DFT results

a-Ga-Zn-O (cation ratio Ga:Zn = 2:1), O atom (bonded to 3 Ga; 2.60 Å from the defect) at an O vacancy holding one H (charge +1; as H on metal; the missing O was bonded to 2 Ga and 1 Zn; nearest metals Ga at 1.7 Å, Zn at 1.8 Å, Ga at 3.0 Å, Zn at 3.3 Å and Ga at 3.5 Å) by DFT-r2SCAN (remark: such values missed their lab check; a learned potential made the glass) → ¹⁷O quadrupole coupling C_Q (eQV_zz/h) 4.92 MHz, electric-field-gradient (EFG) asymmetry η 0.59
transition state for the gas-phase protolysis reaction ReF6 + CH3OH → Re(CH3O)F5 + HF, doublet PES by ωB97X-D3(BJ) → imaginary frequency magnitude 404 cm-1, Σq_Hirshfeld (atoms of reactant 1) -0.15 e, net spin population on the first reactant fragment 0.98